DFT results

[PBE0-D3(BJ)//ωB97X-D3(BJ)] dissociation of InF2(NH2) into InF(NH2) and F in the gas phase (remark: not checked against measurements): BDE(0 K) = 4.45 eV
[DFT (LDA)] Ba-alloyed SrTiO3 perovskite with 1 Ba on the Sr sublattice per 4 formula units, (111) film clamped to the lattice of SrRuO3, space group Pm (remark: not checked against measurements; for one orientation of the dopants; its symmetry isn't settled): E(strained) − E(stress-free) = 1.9 meV per formula unit, mean in-plane stress σ∥ (tension positive) = -1.4 GPa, externally imposed biaxial lattice strain (tension taken as positive) = -0.39 %
[HSE06-D3(BJ)//r2SCAN+rVV10] α-cristobalite SiO2(101) surface with 4.9 single silanols/nm², etch step (*O)SiF3 + SF4(g) → *OSF3 + SiF4(g) (SF4 breaking the last Si-O back bond; once the site has reacted with 2 HF), simulation cell of 1.63 nm²: computed gap between the highest occupied and lowest unoccupied levels of the thin slab before reaction, including surface states = 7.73 eV, pre-reaction highest occupied energy level of the slab with respect to vacuum = -9.20 eV, E_LUMO − E_vac of the slab before reaction = -1.47 eV, computed gap between the highest occupied and lowest unoccupied levels of the thin slab, surface states included, after the step and loss of any gaseous product = 6.75 eV, E_HOMO − E_vac of the slab (after the step, any gaseous product desorbed) = -9.23 eV, lowest unoccupied energy level of the slab relative to vacuum after the reaction step and removal of any gaseous product = -2.48 eV
[DFT-r2SCAN] H segregant at the N-terminated Mo(110)/WC-type TaN(0001) coincidence interface, A = 1.05 nm² per solute, coincidence lattice of 15:14 surface meshes, azimuthal rotation 0.4°, TaN strained by 1.4% and -0.7% (remark: this method missed its lab check; an idealized interface, with no sites tried inside the TaN; the fracture surfaces are metastable): Rice-Wang change in work of separation per solute atom, solute on the Mo fracture surface (negative if embrittling) = -0.67 eV, change in work of separation per unit area (solute on the Mo fracture surface) = -0.10 J/m²
[DFT-HSE06] MgO in Fm-3m, C on O's site, charge +3, spin 1/2, about Cs symmetry, nucleus: C with 2 O at 1.43 Å and 4 Mg at 1.97 to 2.40 Å, part of the defect and with the most spin (remark: this charge is never the stable one): A(¹³C) principal value (smallest in magnitude) = 37.7 MHz, principal ¹³C hyperfine coupling constant of intermediate magnitude = 39.7 MHz, A(¹³C) principal value (largest in magnitude) = 266 MHz, core-polarization correction to the ¹³C Fermi-contact hyperfine coupling = -86.5 MHz
[r2SCAN-D4//ωB97X-D3(BJ)] dissociation of TeCl3 into TeCl2 and Cl in the gas phase (remark: not checked against measurements): BDE(0 K) = 1.92 eV
[PW6B95-D3(BJ)//ωB97X-D3(BJ)] the gas-phase oxidative addition PtCl2(CO)2 + CH4 → PtH(CH3)Cl2(CO)2 (remark: the same calculation in ωB97M-V missed its lab check on transition metals' reaction enthalpies): molar reaction enthalpy ΔrH at T = 298 K = 154.9 kJ/mol
[PBEsol ΔSCF on r2SCAN geometries] cubic Sc2O3 in Ia-3, vacancy of O next to a vacancy of O, charge 0, atom: O with 4 Sc at 2.10 to 2.15 Å, 2.7 Å from the defect (remark: such values missed their lab check): O 1s BE shift vs. pristine crystal = 0.02 eV
[DFT-HSE06] polar o-Hf0.75Zr0.25O2 with 12.5% of the cations replaced by La and 3.12% of the O sites left vacant as compensation, cell and ions relaxed to zero stress, single Hf21Zr7La4O62 SQS cell, single-domain state, 1 along the long axis, 3 along P measured from the fluorite phase (remark: not checked against measurements; the polar phase is strongly distorted): elastic constant C11 = 295 GPa, elastic constant C22 = 361 GPa, elastic constant C33 = 374 GPa, elastic constant C23 = 129 GPa, elastic constant C13 = 104 GPa, elastic constant C12 = 117 GPa
[PBEsol + Boltzmann transport with a constant mean free path] epsilon1-Cu3Ge in Pmmn, r2SCAN structure, axes a < c < b (remark: the same calculation in r2SCAN missed its lab check): apparent carrier concentration from the magnitude of the mean Hall coefficient at 295 K = 4.85 ×10²² cm⁻³, Hall mobility per nm of mean free path at 295 K = 1.34 cm² V⁻¹ s⁻¹
[r2SCAN+rVV10] Ca:Hf0.5Zr0.5O2, monoclinic P21/c, with Ca on 3.12% of cation sites, compensating V_O on 1.56% and uncompensated V_O on 3.12% of O sites, zero stress, one Zr16Hf15CaO61 special quasirandom structure (SQS) (remark: not checked against measurements): computed VBM–CBM gap (counting any defect levels) = 0.76 eV
[DFT-HSE06] diamond cubic Si in Fd-3m, Ag on Si's site, charge -1, spin 1, about C3v symmetry, nucleus: Si with 3 Si at 2.32 Å and 1 Ag at 2.41 Å, 2.41 Å from the atom with the most spin (remark: the ground state is unsure): net spin within the atom's Voronoi cell = 0.013 electrons, local s-channel spin population (PAW-sphere projection) = -0.003 electrons, p-projected spin magnetization within the atom's PAW sphere = -0.002 electrons, d-projected spin magnetization within the atom's PAW sphere = 0.005 electrons